First-principles data

Mo7Ti [C2/m], uniaxially strained by -3% along [001] by DFT-r2SCAN => d_max from Mo to its first coordination shell 2.768 Å, ⟨ε⊥⟩ 1.045 %
MoZrSiGe [Pmmm], at 6 gigapascals by DFT-r2SCAN => d_max from Mo to its first coordination shell 3.035 Å, volume change -3.736 %
ordered W0.6Mo0.4 [Fmmm], under biaxial strain of -3.6% in the (100) plane by DFT-PBEsol => d_max from Mo to its first coordination shell 2.689 Å, (100) out-of-plane strain 3.088 %
VMo4 [Fmmm] by DFT-PBE => d_max from Mo to its first coordination shell 3.157 Å
Mo3W4 [Fmmm], under biaxial strain of +1% in the (001) plane by DFT-PBEsol => d_max from Mo to its first coordination shell 2.755 Å, (001) out-of-plane strain -0.833 %
Mo4S6SeTe [Pm], at 2 gigapascals by PBE+D3(BJ) => d_max from Mo to its first coordination shell 2.691 Å, volume change -3.330 %
MoW2O9 [Cmmm], under biaxial strain of +0.5% in the (001) plane by DFT-PBE => d_max from Mo to its first coordination shell 1.920 Å, (001) out-of-plane strain -0.059 %
NbMo [Cmm2] by DFT-r2SCAN => d_max from Mo to its first coordination shell 3.224 Å